Calculated properties

vdW-DF-cx run on rhombohedral Ba3 Lu4 O9 (#155) finished: me* = 0.48 m_0
HSE06 run on cubic Ag1 In1 Ti1 (#216) finished: lattice constant a = 6.291 angstrom, mass density = 7.219 g cm⁻³, mean distance to the closest neighbouring atom = 2.724 angstrom, mean Ti–neighbor distance (4 nearest neighbors) = 2.724 angstrom
LDA run on AgMgBO3 (P-1) finished: heat of formation = -2.22 eV per atom
r2SCAN run on orthorhombic Ca3 N3 Ta1 (#63) finished: volume = 17.1 A^3/atom